First-principles data

| Formula | Case | Method | Remark | Peak total electron-impact ionization cross section [Å²] |
|---|---|---|---|---|
| gaseous GeMe2Br2 | name: dibromodimethylgermane | binary-encounter-Bethe (BEB) theory on Hartree-Fock orbitals with an ωB97M-V threshold | this method missed its lab check | 16.6 |
| gaseous SiEtF2 | name: ethyldifluorosilicon | binary-encounter-Bethe (BEB) theory on Hartree-Fock orbitals with an ωB97M-V threshold | this method missed its lab check | 9.56 |
| gaseous In(NEtMe)2 | name: bis(ethylmethylamido)indium | binary-encounter-Bethe (BEB) theory on G0W0 levels//ωB97X-D3(BJ) | this method missed its lab check | 28.7 |